[DFT-HSE06] orthorhombic Mg2Cd2HgTe5 in #44, +1.6% (100) biaxial strain: computed lowest direct band-gap energy E_dir = 1.653 eV
[DD-r2SCANH] tetragonal lithium oxide in #136, input structure in space group 58, Pnnm: computed lowest direct band-gap energy E_dir = 6.893 eV